Within r²SCAN with a full core hole, an O atom (neighbours Ga at 1.79 Å (which has 4 O), In at 2.09 Å (5 O), In at 2.21 Å (4 O); 2.82 Å from the defect) at an O vacancy (charge 0; the missing O was bonded to 1 In, 1 Ga and 1 Zn; nearest metals In at 1.5 Å, Zn at 1.7 Å, Ga at 2.7 Å, Zn at 2.9 Å and Zn at 3.5 Å) in amorphous InGaZnO4 of low density (4.75 g/cm³) (1 eV broadening, energy scale calibrated to ZnO's measured peak) (remark: not checked against measurements; a learned potential made the glass; includes a lasting rearrangement of the glass) is found to have an O K-edge absorption cross section at the 1st of 4 peaks of 0.88 Mb, a X-ray absorption cross-section σ at the 2nd of 4 O K-edge peaks of 0.88 Mb, a maximum cross-section of the 3rd of 4 peaks in the O K-edge absorption spectrum of 0.75 Mb and a σ_peak (O K-edge, peak 4 of 4) of 0.52 Mb.